DFT results

Task: estimate the r2SCAN on HSE06 geometries result for a pair made of a substitutional Y impurity at the Al site and a substitutional Y impurity at the Al site in alpha-Al2O3 [No. 167] (charge +1, spin 1/2, about C1 symmetry, nucleus: O with 3 Al at 1.88 to 2.01 Å and 1 Y at 2.51 Å, with the most spin) (remark: in a test radical the isotropic part was over 25% off the all-electron value).
Answer: isotropic ¹⁷O hyperfine coupling a -73.0 MHz and axial ¹⁷O hyperfine coupling b (A∥ = a + 2b) -83.6 MHz

Q: What does HSE06 give for a pair made of a substitutional In impurity at the Hf site and a substitutional N impurity at the O site in monoclinic HfO2 (charge -1, spin 1/2, on the O site with 3 Hf at a mean 2.08 Å, about C1 symmetry, nucleus: O with 4 Hf at 2.13 to 2.25 Å, 2.94 Å from the atom with the most spin) (remark: this charge is never the stable one)?
A: The isotropic ¹⁷O hyperfine coupling a is -5.92 MHz, the axial ¹⁷O hyperfine coupling b (A∥ = a + 2b) is -2.51 MHz, the quadrupole coupling eQVzz/h of ¹⁷O is -0.66 MHz, the field-gradient asymmetry η is 0.32, the net spin on the atom (in its Voronoi cell) is 0.015 electrons and the net s spin on the atom (in its PAW sphere) is 0.001 electrons.

Q: What does HSE06 give for a substitutional Ir impurity at the Zr site in monoclinic ZrO2 (charge +3, spin 2, about C1 symmetry, nucleus: O with 1 Ir at 1.92 Å and 2 Zr at 2.15 to 2.16 Å, 1.92 Å from the atom with the most spin)?
A: The isotropic ¹⁷O hyperfine coupling a is -3.21 MHz, the axial ¹⁷O hyperfine coupling b (A∥ = a + 2b) is -4.97 MHz, the quadrupole coupling eQVzz/h of ¹⁷O is -5.07 MHz, the field-gradient asymmetry η is 0.10, the net spin on the atom (in its Voronoi cell) is 0.146 electrons and the net s spin on the atom (in its PAW sphere) is 0.002 electrons.

Q: What does r2SCAN on HSE06 geometries give for a substitutional Mn impurity at the Hf site in ordered Hf0.5Zr0.5O2 [No. 7] (polar orthorhombic phase, Hf and Zr in alternate (001) planes, charge 0, spin 3/2, about C1 symmetry, nucleus: O with 1 Mn at 1.92 Å, 1 Hf at 2.23 Å and 1 Zr at 2.24 Å, 1.92 Å from the atom with the most spin) (remark: in a test radical the isotropic part was over 25% off the all-electron value)?
A: The isotropic ¹⁷O hyperfine coupling a is -1.85 MHz and the axial ¹⁷O hyperfine coupling b (A∥ = a + 2b) is 4.35 MHz.

Q: What does HSE06 give for a substitutional Mo impurity at the Ga site in monoclinic Ga2O3 (charge +2, spin 1/2, on the Ga site with 6 O at a mean 2.00 Å, about Cs symmetry, nucleus: O with 2 Ga at 1.89 to 2.07 Å and 1 Mo at 1.91 Å, 1.91 Å from the atom with the most spin, mean of 2 alike)?
A: The isotropic ¹⁷O hyperfine coupling a is 2.04 MHz, the axial ¹⁷O hyperfine coupling b (A∥ = a + 2b) is -8.41 MHz, the quadrupole coupling eQVzz/h of ¹⁷O is -2.06 MHz, the field-gradient asymmetry η is 0.77, the net spin on the atom (in its Voronoi cell) is 0.043 electrons and the net p spin on the atom (in its PAW sphere) is 0.012 electrons.

Task: estimate the r2SCAN on HSE06 geometries result for a substitutional Te impurity at the O site in zincite (ZnO) (charge +1, spin 1/2, about C1 symmetry, nucleus: O with 4 Zn at 1.95 to 1.99 Å, 3.42 Å from the atom with the most spin) (remark: in a test radical the isotropic part was over 25% off the all-electron value).
Answer: isotropic ¹⁷O hyperfine coupling a -11.9 MHz and axial ¹⁷O hyperfine coupling b (A∥ = a + 2b) -6.38 MHz

Task: estimate the DD-PBE0 on HSE06 geometries result for a substitutional W impurity at the Ti site in tetragonal SrTiO3 (charge +1, spin 1/2, about C1 symmetry, nucleus: O with 1 W at 1.94 Å, 1 Ti at 2.03 Å and 2 Sr at 2.73 to 2.77 Å, 1.94 Å from the atom with the most spin) (remark: some of the distortion may be the host's own).
Answer: isotropic ¹⁷O hyperfine coupling a 1.40 MHz, axial ¹⁷O hyperfine coupling b (A∥ = a + 2b) -4.05 MHz, quadrupole coupling eQVzz/h of ¹⁷O -1.53 MHz and net spin on the atom (in its Voronoi cell) 0.035 electrons